{"compound": "amorphous InGaZnO4 of low density (4.75 g/cm³)", "system": "O vacancy (charge +1; the missing O was bonded to 2 In and 1 Ga; nearest metals Ga at 1.9 Å, In at 2.0 Å, In at 2.5 Å, Ga at 3.3 Å and In at 3.7 Å)", "method": "HSE06", "remark": "not checked against measurements; a learned potential made the glass", "energy relative to the average of the states with one more and one fewer electron (positive means this form is never stable) [eV]": 0.30}
{"compound": "a-InGaZnO (In:Ga:Zn = 1:2:1)", "system": "O vacancy (charge +1; the missing O was bonded to 1 In and 2 Ga; nearest metals Ga at 1.8 Å, Ga at 2.3 Å, In at 3.3 Å, In at 3.3 Å and Ga at 3.5 Å)", "method": "HSE06", "remark": "not checked against measurements; a learned potential made the glass", "energy relative to the average of the states with one more and one fewer electron (positive means this form is never stable) [eV]": 0.21}
{"compound": "a-InGaZnO (In:Ga:Zn = 1:4:1)", "system": "O vacancy holding one H (charge 0; as H on metal; the missing O was bonded to 2 Ga and 1 Zn; nearest metals Ga at 1.8 Å, Ga at 2.0 Å, Zn at 2.1 Å, Ga at 2.9 Å and Ga at 3.6 Å)", "method": "HSE06", "remark": "not checked against measurements; a learned potential made the glass; it may ionize in a larger cell", "energy relative to the average of the states with one more and one fewer electron (positive means this form is never stable) [eV]": 0.88}
{"compound": "amorphous Ga-Zn oxide (Ga:Zn = 1:5)", "system": "O vacancy (charge +1; the missing O was bonded to 4 Zn; nearest metals Zn at 1.7 Å, Zn at 1.9 Å, Zn at 2.1 Å, Zn at 2.5 Å and Zn at 3.4 Å)", "method": "HSE06", "remark": "not checked against measurements; a learned potential made the glass", "energy relative to the average of the states with one more and one fewer electron (positive means this form is never stable) [eV]": 0.37}
{"compound": "amorphous Ga-Zn oxide (Ga:Zn = 1:1)", "system": "O vacancy holding one H (charge 0; as H on metal; the missing O was bonded to 2 Ga and 1 Zn; nearest metals Ga at 1.6 Å, Ga at 1.9 Å, Zn at 2.5 Å, Zn at 3.0 Å and Zn at 3.3 Å)", "method": "HSE06", "remark": "not checked against measurements; a learned potential made the glass", "energy relative to the average of the states with one more and one fewer electron (positive means this form is never stable) [eV]": 1.38}